DFT results

r²SCAN+U gives CaLaCrWO6 (Pc) an E_VBM − E_VBM(opposite spin) of 1.35 eV and an E_CBM(opposite spin) − E_CBM of 0.02 eV. r2SCAN gives Pt2RhSb (Cmmm) a bulk resistivity times mean free path along the axis where the product is largest of 31.2 ×10⁻¹⁶ Ω m².